Crystal, Symmetry, System, Method, Remark, Result, observed
spinel Sn3N4, Fd-3m, -, DFT-HSE06, -, formation energy 0.23 eV/atom, -
orthorhombic Na2SiAs2, Ibam, -, G0W0 from r2SCAN, -, calculated band gap by G0W0 1.71 eV, -
orthorhombic ScTe5, Cmcm, (010) surface, the study of adsorption in HSE06 (starting from r2SCAN+rVV10's structures), -, adsorption energy of H by HSE06 0.51 eV, -
monoclinic Lu2Ge2O7, C2/m, -, DFT-HSE06, -, calculated least direct gap 5.75 eV, -
rhombohedral Ba2Mg2Al15, R-3m, -, r2SCAN+rVV10, -, net magnetic moment 0.00 μB/atom, -
monoclinic Ca2Fe7O11, C2/m, (11-2) surface, r2SCAN+U, with the H2O split, adsorption energy of H2O on a metal or metalloid ion -1.65 eV; adsorption energy of CO on a metal or metalloid ion less that of H2O 1.12 eV, -
monoclinic V2Pd5Pt5, C2/m, -, r2SCAN+rVV10, -, bulk modulus 226 GPa, -
defect zinc blende C3P4, -, -, r2SCAN+rVV10, -, formation energy 0.45 eV/atom, -
Hf2ZrN, R-3m, -, DFT-r2SCAN, -, density 10.97 g/cm³; energy above competing phases 82 meV/atom; cohesive energy 6.77 eV/atom; states at Fermi level 0.93 per eV per atom, -
tetragonal Ta3Ni4, I4/mmm, (110) surface, DFT-r2SCAN, "on (110), next to Ta", energy of CH4's fragments side by side in r2SCAN -1.13 eV, -
monoclinic Ti8C3N2, C2/m, Si_i, DFT-r2SCAN, "with one N atom pushed out of its site, with the framework broken", binding energy of one added Si atom -1.59 eV, -
rhombohedral Li2Zn3Ga, R-3m, (01-12) surface, DFT-r2SCAN, -, surface energy 0.86 J/m2, -
cubic CeCr2Al20, Fd-3m, -, DFT-r2SCAN, -, density 3.50 g/cm³; energy above competing phases -15 meV/atom; cohesive energy 3.76 eV/atom; states at Fermi level 0.46 per eV per atom, -
tetragonal CaCdSi2P4, I-4, -, DFT-HSE06, -, calculated band gap 1.58 eV, -
orthorhombic Li5ReN4, Pmmn, -, DFT-HSE06, -, calculated least direct gap 4.09 eV, -
Co2CrGa Heusler alloy, -, (110) surface, DFT-r2SCAN, -, adsorption energy of H by r2SCAN -1.032 eV, -
orthorhombic YMoB4, Pbam, -, r2SCAN+rVV10, -, calculated band gap 0.32 eV, band gap = 0.28 eV (resistivity vs temperature)
antiperovskite Mn3InN, Pm-3m, -, DFT-r2SCAN, -, formation energy -0.34 eV/atom, -
Sc4SnO, C2/c, -, DFT-r2SCAN, -, density 4.49 g/cm³; energy above competing phases 111 meV/atom; cohesive energy 5.00 eV/atom; states at Fermi level 0.38 per eV per atom, -
monoclinic Na2BeSiO4, P2_1/c, "V_O×, O-rich", DFT-r2SCAN, -, formation energy 6.18 eV, -
tetragonal MgGa2SnN4, I-42m, -, DFT-r2SCAN, -, volume 12.6 Å³/atom, -
orthorhombic Cu2GeSe2S, Cmc2_1, -, an optimally tuned hybrid with spin-orbit coupling, -, calculated band gap 1.28 eV, -
monoclinic Ca2Ta2O7, P2_1/c, -, DFT-r2SCAN, -, bulk modulus 85 GPa, -
Li2ZrI6, R-3, -, HSE06+D3, -, net magnetic moment 0.00 μB/atom, -